polar orthorhombic (Pca21) ZrO2 with La on 3.12% of the cation sites and Cl on 1.56% of the anion sites, stress-free, one quasi-random Zr31LaO63Cl cell, lowest unconstrained path found for polarization reversal in 32 formula units by HSE06 on r2SCAN+rVV10 geometries (remark: not checked against measurements; the saddle is unconfirmed) → switching barrier Eb 41.2 meV per formula unit
amorphous In-Ga-Zn-O (In:Ga:Zn = 1:4:1), O atom (bonded to 2 Ga and 2 Zn; 2.60 Å from the defect) at interstitial H (charge -1; as H on metal; nearest metals Ga at 1.6 Å, Zn at 1.8 Å, Ga at 2.8 Å, Ga at 2.9 Å and Ga at 3.0 Å) by HSE06 on r2SCAN geometries (remark: such values missed their lab check; a learned potential made the glass; usually not the lowest form at this charge) → C_Q(¹⁷O) 3.96 MHz